Computed values

Task: estimate the PET-OMat-S (machine-learned potential) result for Nb<sub>2</sub>MoWPt<sub>2</sub>Al<sub>10</sub> (space group Fmm2) (at 10 GPa).
Answer: volume per atom 14.7 Å³/atom